Simulation summary

* molybdenum aluminum carbide Mo2Al2C [P63/mmc]: r2SCAN+rVV10+SOC V/N 14.4 Å^3/atom
* Fe3GaAl2 intermetallic [P4/mmm], -3.6% equibiaxial strain in (001), other strain components zero: r2SCAN (remark: doubtful: it relaxed to a cell whose proportions differ from the given one's by over 8%) wavenumber of the lowest-lying optical phonon at the Brillouin zone centre (negative if imaginary) -123.8 1/cm
* titanium tin sulfide TiSnS4 [I-4]: HSE06 computed E_gap 1.95 eV
* calcium titanium oxide CaTiO3 [Imma]: r2SCAN computed E_gap 2.64 eV [experiment: CaTiO3 (perovskite, Pnma): band gap = 3.5 eV (approximate)]
* Y3PtAg2 intermetallic [P4/mmm]: HISS electronic density of states near the Fermi level (within about 0.4 eV) 0.539 states/eV per atom
* bismuth sulfide Bi2S3 [C2/c]: rVV10 formation energy per atom -0.46 eV/atom [experiment: Bi2S3 (bismuthinite, Pnma): formation enthalpy = -34.2 kcal/mol, or -0.297 eV/atom]
* Na2GeN2 [I4/mmm]: PBEsol (remark: without LO-TO splitting) maximum zone-center phonon frequency (no LO-TO splitting) 956 1/cm
* cadmium beryllium zinc selenide CdBe2Zn2Se5 [R3m]: r2SCAN wavenumber of the lowest-lying optical phonon at the Brillouin zone centre (negative if imaginary) 34.21 1/cm
* HfZr2Au intermetallic [P4/mmm]: LDA V/N 20.0 Å^3/atom
* Ca2NiPd intermetallic [Fm-3m], in the Ca2PtPd lattice: WC electronic density of states near the Fermi level (within about 0.2 eV) 0.439 states/eV per atom
* Al4NPAs2 [I-4]: GFN1-xTB (tight binding) elastic stiffness constant C44 47.98 GPa, Hill-averaged Poisson ratio 0.296, estimated Vickers hardness (empirical correlation) 5.303 GPa, isotropic aggregate VP 5.989 km/s, isotropic aggregate VS 3.226 km/s, ΘD (elastic) 404.5 K
* Te4O4Se3S [Cm]: rVV10 V/N 20.8 Å^3/atom